Computed values

With LDA, we obtain for the (100) surface of Sn2SSe (space group Pmn21) (6.2 Å film) an E_surf of 0.56 J/m².